r2SCAN+SOC run on AuInSb in P3m1, (11-20) surface, 12.2 Å film (remark: doubtful: it includes the strain energy of another functional's geometry) finished: surface energy per unit area = 0.59 J/m2
DFT (r2SCAN) run on L12 VCo3(311) slab, 5.2 Å film (remark: doubtful: the reference from which the result counts may be unsound) finished: surface energy per unit area = 2.67 J/m2
SevenNet-0 (machine-learned potential) run on ScPt2Si in Cmcm, (110) surface, 6.9 Å film finished: surface energy per unit area = 1.31 J/m2
MS1 run on MgSnN2 in I-42d, (110) surface, 3.4 Å film (remark: doubtful: it includes the strain energy of another functional's geometry) finished: surface energy per unit area = 1.51 J/m2
hybrid DFT (HSE06) run on BaAgSi in P63/mmc, (11-20) surface, 4.4 Å film (remark: doubtful: it includes the strain energy of another functional's geometry) finished: surface energy per unit area = 0.70 J/m2
DFT (PBEsol) run on CaCuSb(11-20) slab in #194, 8.8 Å film finished: surface energy per unit area = 0.97 J/m2
vdW-DF2 run on CuZnOS in P3m1, (11-20) surface, 10.0 Å film (remark: doubtful: it includes the strain energy of another functional's geometry) finished: surface energy per unit area = 0.40 J/m2
DFT (PBEsol) run on Sr6Sb3O2(101) slab in #139, 4.9 Å film finished: surface energy per unit area = 0.55 J/m2
optB88-vdW run on CoNiCu(110) slab in #99, 5.2 Å film (remark: doubtful: it includes the strain energy of another functional's geometry) finished: surface energy per unit area = 2.56 J/m2
DFT (PBEsol) run on Cu2InAlTe4(100) slab in #121, 6.1 Å film finished: surface energy per unit area = 0.51 J/m2
hybrid DFT (HSE06) run on SrZn2(10-10) slab in #194, 5.0 Å film (remark: doubtful: it includes the strain energy of another functional's geometry) finished: surface energy per unit area = 0.46 J/m2
PET-OMAD-S (machine-learned potential) run on LaRuIrP2 in P4/nmm, (100) surface, 8.4 Å film finished: surface energy per unit area = 1.35 J/m2
r2SCAN+D3(BJ)-ATM+SOC run on TaMo5(10-10) slab in #164, 11.6 Å film (remark: doubtful: it includes the strain energy of another functional's geometry) finished: surface energy per unit area = 3.51 J/m2
MACE-MPA-0 (machine-learned potential) run on CoNiSi2(001) slab in #4, 4.4 Å film finished: surface energy per unit area = 1.38 J/m2
hybrid DFT (HSE06) run on Sr2LuBiO6(010) slab in #14, 8.9 Å film finished: surface energy per unit area = 1.18 J/m2
SOGGA run on TiTaMo2(001) slab in #63, 9.0 Å film (remark: doubtful: it includes the strain energy of another functional's geometry) finished: surface energy per unit area = 2.72 J/m2
HSE03 run on ScAgZn2(110) slab in #216, 11.3 Å film (remark: doubtful: it includes the strain energy of another functional's geometry) finished: surface energy per unit area = 1.16 J/m2
hybrid DFT (HSE06) run on MgSc5Pt4 in P4/mmm, (110) surface, 9.4 Å film (remark: doubtful: it includes the strain energy of another functional's geometry) finished: surface energy per unit area = 1.21 J/m2
rMS-RPBEl run on SrAuSbSe3(010) slab in #11, 8.0 Å film (remark: doubtful: it includes the strain energy of another functional's geometry) finished: surface energy per unit area = 0.01 J/m2
r2SCAN+rVV10 run on Ca4Mg in I4/m, (001) surface, 10.0 Å film finished: surface energy per unit area = 0.64 J/m2
DFT-LDA run on Sr4Te3 in R-3m, (10-11) surface, 11.9 Å film (remark: doubtful: it includes the strain energy of another functional's geometry) finished: surface energy per unit area = 0.77 J/m2
DFT (PBEsol) run on LaY2In3(110) slab in #123, 8.0 Å film (remark: doubtful: the cells may differ in a second way, such as a distortion that only some of them made, so their differences needn't come from the stated change) finished: surface energy per unit area = 1.03 J/m2
HISS run on RuIr(001) slab in #51, 14.1 Å film (remark: doubtful: it includes the strain energy of another functional's geometry) finished: surface energy per unit area = 3.19 J/m2
hybrid DFT (HSE06) run on Rh3Co7 in Amm2, (110) surface, 3.9 Å film (remark: doubtful: it includes the strain energy of another functional's geometry) finished: surface energy per unit area = 1.76 J/m2
DFT-LDA run on FeIrGa in P-62m, (10-10) surface, 16.4 Å film (remark: doubtful: it includes the strain energy of another functional's geometry) finished: surface energy per unit area = 2.44 J/m2
hybrid DFT (HSE06) run on IrRh2In3(010) slab in #65, 19.7 Å film (remark: doubtful: it includes the strain energy of another functional's geometry) finished: surface energy per unit area = 1.43 J/m2
DFT (PBEsol) run on LaCuAlSi2(100) slab in #119, 6.1 Å film finished: surface energy per unit area = 1.25 J/m2
DFT (PBEsol) run on MoIr3Al2(110) slab in #123, 6.1 Å film finished: surface energy per unit area = 2.79 J/m2
DFT (r2SCAN) run on Mg2La8In(001) slab in #12, 15.2 Å film finished: surface energy per unit area = 0.92 J/m2
MACE-MPA-0 (machine-learned potential) run on Ba2CaAg2S4(010) slab in #12, 4.0 Å film finished: surface energy per unit area = 0.40 J/m2
DFT (PBEsol) run on CsCuBr3(100) slab in #139, 7.3 Å film finished: surface energy per unit area = 0.13 J/m2
optB88-vdW run on Rb2WBr6(111) slab in #225, 17.9 Å film (remark: doubtful: it includes the strain energy of another functional's geometry) finished: surface energy per unit area = 0.21 J/m2